DFT results

GGA-PBEsol gives a thin film exposing the (010) face of Pt2B (platinum boride) (thickness ≈ 8 Å, Pd substituted for the outermost Pt) a mean distance to the nearest neighbour of 2.113 Å, a height between the outermost atoms of 7.032 Å and a distance from a replaced site to the nearest atom of the rest of the film of 2.115 Å.
r²SCAN gives monoclinic Mo-Ru compound MoRu (C2, #5) a shortest distance between two atoms of 2.610 Å.